Simulation summary

r2SCAN0 gives IrSbTe (space group Pca2₁, no. 29) a calculated smallest direct gap of 2.139 eV. revTPSS gives Pt3Te2 (space group R32) a volume of 20.7 Å³/atom. HSE06 gives AlGa₅InP₇ (space group R3m, no. 160) a calculated smallest direct gap of 2.076 eV and a hole mass (harmonic mean over directions) of 0.354 m_e. r2SCAN predicts that Ga₂AlLa₃Ba₃Si₃ (space group C2, no. 5) (on the lattice of Ca3La3AlGa2Si3) has a mean distance to the nearest neighbour of 2.824 Å and a mean distance from the Ba site to its 7 nearest neighbours of 3.263 Å. r2SCAN predicts that Mg₂SeTe (space group I4̄2d, no. 122) (+2.4% biaxial strain in the (001) plane) (remark: without LO-TO splitting) has a highest zone-center phonon of 292 cm-1. DD-r2SCANH gives GaInSc₂N₄ (space group P2/m, no. 10) (+2.4% biaxial strain in the (001) plane, other dimensions held) a calculated band gap of 2.58 eV. PET-OMAD-S (machine-learned potential) predicts that AlPt (space group C2/m, no. 12) has a volume of 14.5 Å³/atom. Stillinger-Weber (force field) predicts that Zn4SSe2Te (space group Pmm2) (+2.4% shear strain between [100] and [010]) (remark: without LO-TO splitting) has a highest zone-center phonon of 428 cm-1.